Calculated properties

formula  system  method  remark  O 1s XPS binding energy shift (initial-state approximation) referenced to the mean of all O sites in the defect-free film [eV]  O 1s BE shift (initial state only, same atom, defective minus pristine) [eV]
low-density a-InGaZnO₄ (ρ = 5.53 g/cm³)  O atom (bonded to 1 In, 1 Ga and 2 Zn; 2.50 Å from the defect) at interstitial H (charge -1; as H on metal; nearest metals Zn at 1.7 Å, Ga at 1.8 Å, Zn at 2.2 Å, Ga at 2.9 Å and Ga at 3.1 Å)  DFT (r2SCAN)  not checked against measurements; a learned potential made the glass; usually not the lowest form at this charge; without the cell's charged background, about 0.2 eV higher per unit of positive charge; with the core hole its sign may differ  -0.10  -0.03
indium gallium oxide (amorphous, 2 In per 1 Ga)  O atom (bonded to 2 In and 1 Ga; 3.05 Å from the defect) at an O vacancy holding one H (charge -1; as H on metal; the missing O was bonded to 2 In and 1 Ga; nearest metals In at 1.8 Å, In at 2.2 Å, Ga at 2.9 Å, Ga at 3.2 Å and Ga at 3.2 Å)  DFT (r2SCAN)  not checked against measurements; a learned potential made the glass; it may ionize in a larger cell; metals trap two of the electrons, and in HSE06 such forms are almost never as stable as charge +1; without the cell's charged background, about 0.2 eV higher per unit of positive charge; with the core hole its sign may differ  -0.14  0.23
amorphous In-Ga-Zn-O (In:Ga:Zn = 5:1:6)  O atom (bonded to 2 In and 2 Zn; 3.75 Å from the defect) at an O vacancy (charge +2; the missing O was bonded to 2 In and 2 Zn; nearest metals Zn at 2.0 Å, Zn at 2.4 Å, In at 2.4 Å, In at 2.7 Å and Zn at 3.0 Å)  DFT (r2SCAN)  not checked against measurements; a learned potential made the glass; without the cell's charged background, about 0.2 eV higher per unit of positive charge; with the core hole its sign may differ  -0.19  0.07
indium gallium oxide (amorphous, 1 In per 1 Ga)  O atom (bonded to 3 In and 1 Ga; 2.67 Å from the defect) at an O vacancy holding one H (charge +1; as H on metal; the missing O was bonded to 3 In and 1 Ga; nearest metals Ga at 1.9 Å, In at 2.2 Å, In at 2.5 Å, In at 2.8 Å and In at 3.2 Å)  DFT (r2SCAN)  not checked against measurements; a learned potential made the glass; without the cell's charged background, about 0.2 eV higher per unit of positive charge; with the core hole its sign may differ  0.32  0.27
amorphous In-Ga-Zn-O (In:Ga:Zn = 1:1:2)  O atom (bonded to 1 In, 1 Ga and 2 Zn; 2.84 Å from the defect) at interstitial H (charge -1; as H on metal; nearest metals Zn at 1.7 Å, In at 1.9 Å, Zn at 2.3 Å, Zn at 2.9 Å and Ga at 3.1 Å)  DFT (r2SCAN)  not checked against measurements; a learned potential made the glass; usually not the lowest form at this charge; includes a lasting rearrangement of the glass; without the cell's charged background, about 0.2 eV higher per unit of positive charge; with the core hole its sign may differ  0.04  -0.12
amorphous In-Ga-Zn-O (In:Ga:Zn = 3:1:2)  O atom (bonded to 3 In and 1 Zn; 3.72 Å from the defect) at interstitial H (charge -1; as a hydroxyl; nearest metals Ga at 2.4 Å, In at 2.6 Å, In at 2.7 Å, Zn at 3.3 Å and In at 3.6 Å)  DFT (r2SCAN)  not checked against measurements; a learned potential made the glass; it may ionize in a larger cell; metals trap two of the electrons, and in HSE06 such forms are almost never as stable as charge +1; without the cell's charged background, about 0.2 eV higher per unit of positive charge; with the core hole its sign may differ  0.03  -0.07
non-crystalline In₂O₃  O atom (bonded to 3 In; 2.87 Å from the defect) at interstitial H (charge -1; as H on metal; nearest metals In at 1.8 Å, In at 2.0 Å, In at 2.5 Å, In at 3.3 Å and In at 3.7 Å)  DFT (r2SCAN)  not checked against measurements; a learned potential made the glass; usually not the lowest form at this charge; without the cell's charged background, about 0.2 eV higher per unit of positive charge; with the core hole its sign may differ  -0.58  -0.04
amorphous In-Ga oxide (In:Ga = 3:1)  O atom (bonded to 2 In and 1 Ga; 3.04 Å from the defect) at an O vacancy holding one H (charge +1; as H on metal; the missing O was bonded to 1 In and 2 Ga; nearest metals Ga at 1.8 Å, Ga at 2.2 Å, In at 2.3 Å, In at 3.2 Å and Ga at 3.2 Å)  DFT (r2SCAN)  not checked against measurements; a learned potential made the glass; without the cell's charged background, about 0.2 eV higher per unit of positive charge; with the core hole its sign may differ  0.50  0.41
amorphous In-Ga-Zn-O (In:Ga:Zn = 1:2:1)  O atom (bonded to 1 In and 3 Ga; to 2 In and 2 Ga without the defect; 2.12 Å from the defect) at an O vacancy (charge 0; the missing O was bonded to 1 In and 2 Ga; nearest metals In at 1.6 Å, Ga at 1.7 Å, Ga at 2.1 Å, Ga at 3.5 Å and Ga at 3.7 Å)  DFT (r2SCAN)  not checked against measurements; a learned potential made the glass; with the core hole its sign may differ  0.03  0.15
amorphous In-Ga-Zn-O (In:Ga:Zn = 3:2:1)  O atom (neighbours Ga at 1.80 Å (which has 4 O), In at 2.13 Å (6 O), In at 2.23 Å (5 O), Zn at 2.36 Å (4 O); 2.6 Å from the defect) at an O vacancy holding two H (charge 0; as two H on metals; the missing O was bonded to 2 In and 1 Zn; nearest metals In at 2.0 Å, Zn at 2.3 Å, In at 2.4 Å, Ga at 2.8 Å and Ga at 3.4 Å)  DFT (r2SCAN)  not checked against measurements; a learned potential made the glass; with the core hole its sign may differ  0.01  0.39
amorphous In-Zn oxide (In:Zn = 1:2)  O atom (bonded to 4 Zn; 3.82 Å from the defect) at interstitial H (charge -1; as a hydroxyl; nearest metals Zn at 2.3 Å, Zn at 2.6 Å, Zn at 2.6 Å, Zn at 2.6 Å and Zn at 2.7 Å)  DFT (r2SCAN)  not checked against measurements; a learned potential made the glass; it may ionize in a larger cell; metals trap two of the electrons, and in HSE06 such forms are almost never as stable as charge +1; without the cell's charged background, about 0.2 eV higher per unit of positive charge; with the core hole its sign may differ  0.29  0.17
amorphous In-Ga-Zn-O (In:Ga:Zn = 4:2:3)  O atom (bonded to 2 In and 2 Zn; 3.50 Å from the defect) at an O vacancy (charge +2; the missing O was bonded to 2 In and 1 Zn; nearest metals Zn at 2.0 Å, In at 2.4 Å, In at 2.6 Å, In at 3.1 Å and Zn at 3.1 Å)  DFT (r2SCAN)  not checked against measurements; a learned potential made the glass; without the cell's charged background, about 0.2 eV higher per unit of positive charge; with the core hole its sign may differ  -0.34  -0.05